When Zn$_{0.67}$Mg$_{0.33}$O (wurtzite), Ca content 16.7% of cation sites (zero stress, one Zn$_{24}$Mg$_{16}$Ca$_8$O$_{48}$ SQS supercell, coherent switching path through the planar layered-hexagonal structure) is calculated with r2SCAN+rVV10 (remark: not checked against measurements; probably an upper bound), the activation barrier for ferroelectric switching is 24.0 meV per formula unit. We ran DFT (PBEsol) on wurtzite AlN with Sr on 25% of the cation sites and Zr on 25% of the cation sites (stress-free, one quasi-random Al24Sr12Zr12N48 cell, lowest unconstrained path found for polarization reversal in 48 formula units) (remark: not checked against measurements; the path passes a structure below both polar states) and found that its activation barrier for ferroelectric switching is 14.4 meV per formula unit. We ran DFT (PBEsol) on La-doped polar orthorhombic ZrO$_2$ (Pca2₁) with La on 6.25% of cation sites and charge-compensating vacancies on 1.56% of O sites ((111) film with ε$_{xx}$ = ε$_{yy}$ = 0% in the film plane, one Zr$_{30}$La$_2$O$_{63}$ SQS supercell, all polar units switched together via the tetragonal phase) (remark: not checked against measurements) and found that its activation barrier for ferroelectric switching is 44.9 meV per formula unit, its energy difference between the reversed and initial states at fixed dopant positions is 36.1 meV per formula unit and its P$_s$ = ΔP/2 along the c axis is 46.6 μC/cm². When Y/Ta co-substituted Pca2₁ HfO$_2$ (Y on 6.25% of cation sites, Ta on 6.25% of cation sites) ((001) thin film, in-plane biaxial strain 0%, one Hf$_{28}$Y$_2$Ta$_2$O$_{64}$ quasirandom supercell, homogeneous ferroelectric switching along the polar/spacer layer-exchange path) is calculated with r2SCAN+rVV10 (remark: not checked against measurements), the activation barrier for ferroelectric switching is 72.0 meV per formula unit, the energy difference between the reversed and initial states at fixed dopant positions is -1.9 meV per formula unit and the P$_s$ = ΔP/2 along the c axis is 53.5 μC/cm². When w-Al$_{0.75}$Sc$_{0.25}$N with mutually compensating cation and nitrogen vacancies (2.08% and 2.08% of the respective sublattices) (σ = 0, Al$_{35}$Sc$_{12}$N$_{47}$ SQS (one configuration), lowest path found for P reversal of 48 f.u., no constraint on the path) is calculated with r2SCAN+rVV10 (remark: not checked against measurements), the activation barrier for ferroelectric switching is 55.9 meV per formula unit. We ran DFT-LDA on Y-doped polar orthorhombic HfO$_2$ (Pca2₁) with Y on 12.5% of cation sites and charge-compensating vacancies on 3.12% of O sites ((111)-oriented film at +2% epitaxial strain, biaxial, one Hf$_{28}$Y$_4$O$_{62}$ special quasirandom structure, uniform switching through the Pbcm phase, oxygen ions passing through the cation planes) (remark: not checked against measurements) and found that its activation barrier for ferroelectric switching is 191.5 meV per formula unit, its energy difference between the reversed and initial states at fixed dopant positions is 17.9 meV per formula unit and its P$_s$ = ΔP/2 along the c axis is 73.3 μC/cm². When Se-for-anion substituted Pca21 ZrO$_2$, 1.56% of the anion sites (unstressed, Zr$_{32}$O$_{63}$Se simulation cell, polarization switching of 32 f.u. along the lowest unconstrained path identified) is calculated with r2SCAN meta-GGA (remark: not checked against measurements), the activation barrier for ferroelectric switching is 38.3 meV per formula unit. We ran HSE06 on r2SCAN+rVV10 geometries on Ba-doped polar orthorhombic Hf$_{0.5}$Zr$_{0.5}$O$_2$ (Pca2₁) with Ba on 6.25% of cation sites and charge-compensating vacancies on 3.12% of O sites ((111)-oriented film at -2% biaxial strain, single Hf$_{15}$Zr$_{15}$Ba$_2$O$_{62}$ special quasirandom structure, lowest unconstrained polarization-switching path found for 32 formula units) (remark: not checked against measurements; the path passes a structure below both polar states) and found that its activation barrier for ferroelectric switching is 14.9 meV per formula unit. When Zn-doped polar orthorhombic Hf$_{0.5}$Zr$_{0.5}$O$_2$ (Pca2₁) with Zn on 3.12% of cation sites and charge-compensating vacancies on 1.56% of O sites ((111)-oriented film at 0% epitaxial strain, biaxial, one Zr$_{16}$Hf$_{15}$ZnO$_{63}$ special quasirandom structure, uniform switching through the Pbcm phase, oxygen ions passing through the cation planes) is calculated with HSE06 on r2SCAN+rVV10 geometries (remark: not checked against measurements), the activation barrier for ferroelectric switching is 171.4 meV per formula unit. We ran HSE06 on r2SCAN+rVV10 geometries on polar orthorhombic (Pca21) Hf0.5Zr0.5O2 with La on 12.5% of the cation sites and compensating vacancies on 3.12% of the O sites ((001) film at +2% biaxial strain, one quasi-random Hf14Zr14La4O62 cell, uniform polarization reversal with oxygen crossing the cation planes, through Pbcm) (remark: not checked against measurements; the polar phase is strongly distorted; includes an atom's hop to another site) and found that its activation barrier for ferroelectric switching is 191.4 meV per formula unit. When polar orthorhombic (Pca21) HfO2 with Ba on 3.12% of the cation sites and Mo on 3.12% of the cation sites (stress-free, one quasi-random Hf30BaMoO64 cell, lowest unconstrained path found for polarization reversal in 32 formula units) is calculated with HSE06 on r2SCAN+rVV10 geometries (remark: not checked against measurements), the activation barrier for ferroelectric switching is 27.7 meV per formula unit. We ran r2SCAN+rVV10 on wurtzite Zn$_{0.67}$Mg$_{0.33}$O:Si with 4.17% cation-site substitution and 4.17% of cation sites vacant for charge compensation (σ = 0, Zn$_{28}$Mg$_{16}$Si$_2$O$_{48}$ SQS (one configuration), lowest path found for P reversal of 48 f.u., no constraint on the path) (remark: not checked against measurements) and found that its activation barrier for ferroelectric switching is 22.2 meV per formula unit. We ran DFT-LDA on polar orthorhombic (Pca21) ZrO$_2$ with N on 3.12% of the anion sites and H on 3.12% of the anion sites (mechanically free Zr$_{32}$O$_{60}$N$_2$H$_2$ cell, single-domain switching by way of Pbcm, oxygen traversing the cation layers) (remark: not checked against measurements) and found that its activation barrier for ferroelectric switching is 136.8 meV per formula unit, its energy difference between the reversed and initial states at fixed dopant positions is 12.4 meV per formula unit and its P$_s$ = ΔP/2 along the c axis is 65.8 μC/cm². When polar orthorhombic (Pca21) ZrO2 ((011) film at +1% biaxial strain, uniform polarization reversal with oxygen crossing the cation planes, through Pbcm) is calculated with r2SCAN meta-GGA (remark: not checked against measurements), the activation barrier for ferroelectric switching is 145.4 meV per formula unit and the P$_s$ = ΔP/2 along the c axis is 69.6 μC/cm². We ran r2SCAN meta-GGA on Ce-doped polar orthorhombic HfO$_2$ (Pca2₁) with Ce on 12.5% of cation sites ((111)-oriented film at 0% epitaxial strain, biaxial, one Hf$_{28}$Ce$_4$O$_{64}$ special quasirandom structure, uniform switching through the Pbcm phase, oxygen ions passing through the cation planes) (remark: not checked against measurements) and found that its activation barrier for ferroelectric switching is 176.6 meV per formula unit, its energy difference between the reversed and initial states at fixed dopant positions is -0.2 meV per formula unit and its P$_s$ = ΔP/2 along the c axis is 72.6 μC/cm². We ran r2SCAN+rVV10 on La/Nb co-substituted Pca2₁ ZrO$_2$ (La on 6.25% of cation sites, Nb on 6.25% of cation sites) ((001) film with ε$_{xx}$ = ε$_{yy}$ = -2% in the film plane, one Zr$_{28}$La$_2$Nb$_2$O$_{64}$ SQS supercell, all polar units switched together via the tetragonal phase) (remark: not checked against measurements) and found that its activation barrier for ferroelectric switching is 26.8 meV per formula unit, its energy difference between the reversed and initial states at fixed dopant positions is -7.0 meV per formula unit and its P$_s$ = ΔP/2 along the c axis is 57.5 μC/cm².